Calculated properties

Q: What does LDA give for AcZn₂GeSi (space group I4mm, #107)?
A: The volume per atom is 19.2 Å³/atom.

Task: estimate the PBE result for SrAuAl₂Si (space group I4mm, #107).
Answer: E_f -0.55 eV/atom

Task: estimate the PBE result for Sc₃SnB₄ (space group Pmmm, #47).
Answer: net spin moment 0.00 Bohr magnetons per atom

Q: What does HSE06 give for IrSCl₃ (space group C2, #5)?
A: The calculated min. direct gap is 3.24 eV.

Q: What does HISS give for chalcopyrite copper aluminum disulfide?
A: The calculated HISS band gap is 3.63 eV and the calculated Eg^dir − Eg (HISS) is 0.00 eV.
When it is measured, the band gap is 3.49 eV (chalcopyrite).

Q: What does PBE give for Mn₂OS (space group I4̄2d, #122)?
A: The E_f is -1.00 eV/atom.

Task: estimate the r²SCAN result for La3Cu3As4 (space group C2/m).
Answer: E_f -1.09 eV/atom

Q: What does PBE0 give for Sr₂ThF₈ (space group I4/mmm, #139)?
A: The volume per atom is 17.8 Å³/atom.